Simulation summary

Compound  Case  Theory  Remark  Infrared intensity I_⊥ (per cell, field perpendicular to the surface plane) [km/mol]
clean 2×1-reconstructed Si(001) surface  band of the bend of SiH bonded to three Si (2 modes per cell) at the reacting site after the step SiH3CH3(g) → SiH2CH3* + H* (at neighbouring atoms of two dimers in one row (bare Si and bare Ge)), 2.4 nm² supercell  r2SCAN+rVV10  not checked against measurements; this method's intensities are noisy on Si and Ge, and weak ones by twofold or more; the product may have lower forms  0.1